Q: What does RPA+rSE@PBEsol//r²SCAN+rVV10 give for H₂S on the (111) face of fluorinated bixbyite In₂O₃ with 3.4 bridging F/nm² (coverage 0.56 per nm², intact) (remark: not checked against measurements; at best metastable, as a reacted form is lower in r2SCAN+rVV10)?
A: The adsorbate binding energy E_b (more negative = stronger binding) is -0.76 eV.

Q: What does detailed balance with unit sticking on RPBE//rev-vdW-DF2 give for cod adsorbed on Si-terminated PtSi(011) (axes b < a < c) (cod: 1,5-cyclooctadiene) (remark: the same calculation in rev-vdW-DF2 missed its lab check on binding energies)?
A: The log10 k_des (s⁻¹) at 200 °C is 8.3, the log10 k_des (s⁻¹) at 300 °C is 10.0 and the log10 k_des (s⁻¹) at 400 °C is 11.2.